Au$_{3}$O$_{2}$ in R$\bar{3}$m; HSE06; computed energy gap 0.00 eV
B$_{2}$PAs in I$\bar{4}$2d; PBEsol+D3(BJ); computed energy gap 1.16 eV
TiTaMo2 in P4mm, (110) surface, 6.7 Å film; HISS; computed energy gap 0.00 eV
La3RuIn in P63/mmc, (10-10) surface, 13.0 Å film; HSE06; computed energy gap 0.00 eV
YbZnSn, (11-20) film, about 9 Å thick, with In for the outermost Sn; GGA-PBEsol; computed energy gap 0.00 eV
MgSc$_{3}$In$_{2}$(10$\bar{1}$0) slab in P$\bar{3}$m1, 12.9 Å thick; LDA; computed energy gap 0.00 eV
MoVS3Se in Cm, sheet, 1 layer; vdW-DF3-opt1; computed energy gap 0.00 eV
CaZn$_{3}$Ga in I4mm; r²SCAN+rVV10; computed energy gap 0.00 eV
SnZnSe2 in P63mc; r²SCAN; computed energy gap 0.83 eV
MnFe2PtNi2 in P4mm, (110) surface, 5.6 Å film; HISS (remark: not the ground state); computed energy gap 0.00 eV
GaNbO$_{4}$(010) slab in P2/c, 11.1 Å thick; GW (G0W0 from PBEsol); computed energy gap 4.73 eV
Rb$_{4}$K$_{4}$Ag$_{4}$AsP$_{3}$ in Cm; HSE06; computed energy gap 1.84 eV